DFT results

* initially bare Cu(110), after adsorbing 16.7 Cl per nm², 0.72 nm² cell: r²SCAN+rVV10 (remark: a rebuilt layer, which a real surface needn't reach; from a provisional projection) avg. ICOHP(Cu–Cu) of intact backbonds before modification (lifted surface Cu bound to 3 added Cl) -0.94 eV, post-modification mean ICOHP of intact back-bonds to Cu, for lifted surface Cu bonded to 3 added Cl -0.50 eV
* bare monoclinic HfO2(-111), etch step CF4(g) → CF3 (on 1 O) + F (on 1 Hf) (CF4 breaking its C-F bond), 1.31 nm² cell: transition-state theory on HSE06-D3(BJ)//r²SCAN+rVV10 (remark: not checked against measurements) log10(rate/s⁻¹) per free site, from the gas at 1 Torr and 25 °C -31.8, log10(rate/s⁻¹) per free site, from the gas at 1 Torr and 250 °C -17.2, log10(rate/s⁻¹) per free site, from the gas at 1 Torr and 600 °C -9.2, log10 of the rate constant (s⁻¹) from the adsorbed state at 25 °C -25.3, log10 of the rate constant (s⁻¹) from the adsorbed state at 250 °C -9.2, log10 of the rate constant (s⁻¹) from the adsorbed state at 600 °C -0.5